Computed values

crystal & space group & system & theory & computed lowest direct bandgap [eV] \\
\hline
α-Bi$_{2}$SeO$_{5}$ & - & - & DD-RSH-CAM & 4.878 \\
RbLa$_{2}$TlSe$_{4}$ & P-6m2, #187 & - & rMS-RPBEl & 2.890 \\
K$_{2}$UO$_{4}$ & I4/mmm, #139 & (100) biaxial strain, ε = +1% & HSE06 & 4.086 \\
C$_{2}$ClNO & P-1, #2 & at a pressure of 0.5 GPa & r2SCAN+D3(BJ) & 3.527 \\